{"compound": "Au5MnSb", "space_group": "P4/mmm", "method": "MACE-MPA-0 (machine-learned potential)", "lowest optical phonon at the zone centre (negative if imaginary) [cm⁻¹]": 42.55}
{"compound": "Al3Nb4", "space_group": "I4/mmm", "method": "DFT-LDA", "density of states within about 0.2 eV of the Fermi level [states/eV per atom]": 0.966}
{"compound": "CeSn", "space_group": "Pm-3m", "method": "HSE", "volume [Å³/atom]": 30.1}
{"compound": "ordered In0.5Ga0.5B2As3", "space_group": "Cm", "system": "-1% uniaxial strain along [001]", "method": "r²SCAN", "volume [Å³/atom]": 16.9}
{"compound": "WTi3Se3Te5", "space_group": "P3m1", "method": "HSE", "computed band gap [eV]": 0.00}
{"compound": "Bi6In3SbAs2", "space_group": "C2/m", "method": "GGA-PBEsol", "volume [Å³/atom]": 28.8}
{"compound": "WS3", "space_group": "Pm-3m", "system": "+1% uniaxial strain along [111]", "method": "GGA-PBEsol", "remark": "doubtful: the k-mesh, or the interpolation on it, may be too coarse", "energy relative to the unstrained cell [meV/atom]": 0.521, "uniaxial stress, positive in tension [GPa]": 0.689}
{"compound": "AlBNSb", "space_group": "P3m1", "method": "optB86b-vdW", "density of states within about 0.4 eV of the Fermi level [states/eV per atom]": 0.246}